freestanding (210)-oriented brookite (Pbca) TiO$_2$ film 5 cation layers thick, orientation given in the axes of a 9.2 × 5.4 × 5.1 Å cell, both faces clean
functional: r2SCAN on r2SCAN+rVV10 geometries
remark: not checked against measurements; these methods wrongly put other TiO2 phases below rutile
energy above the bulk P42/mnm rutile phase: 180.4 meV per cation
E$_{bulk}$(parent crystal) − E$_{bulk}$(rutile, P42/mnm): -28.7 meV per cation